Task: estimate the LDA on r²SCAN+rVV10 geometries result for a short-circuited SrRuO3/BaTiO3/SrRuO3 (001) capacitor with a tetragonal P4mm film and RuO2-terminated electrodes (17 cation planes thick, ending in BaO, cubic perovskite SrRuO3 strained to fit the film, abrupt single-domain model, with Sr in place of all the outermost cations at its top interface) (remark: not checked against measurements).
Answer: ΔE (Pup state minus P_down state) 0.01 J/m²

Task: estimate the RPBE on r²SCAN+rVV10 geometries result for the TiN/o-Hf0.5Zr0.5O2/TiN stack in short circuit ((001)-oriented Pca2_1 film, Ti-terminated (111) electrodes) (8 cation planes thick, ordered alloy, rock-salt TiN strained to fit the film, abrupt single-domain model, polarization counted from cubic fluorite, with 1 O added for each outermost cation at its top interface) (remark: not checked against measurements).
Answer: ΔE (Pup state minus P_down state) -0.23 J/m²

Q: What does LDA on r²SCAN+rVV10 geometries give for the short-circuited Pt/PbTiO3/Pt heterostructure (tetragonal P4mm film, all layers (001)-oriented) (16 cation planes thick, ending in TiO2 below and PbO above, fcc Pt strained to fit the film, abrupt single-domain model) (remark: not checked against measurements)?
A: The ΔE (Pup state minus P_down state) is -0.60 J/m².

Task: estimate the LDA on r²SCAN+rVV10 geometries result for a short-circuited SrRuO3/PbTiO3/SrRuO3 (001) capacitor with a tetragonal P4mm film and SrO-terminated electrodes (17 cation planes thick, ending in TiO2, cubic perovskite SrRuO3 strained to fit the film, abrupt single-domain model, with Sn in place of all the outermost cations at its top interface) (remark: not checked against measurements).
Answer: ΔE (Pup state minus P_down state) 0.25 J/m²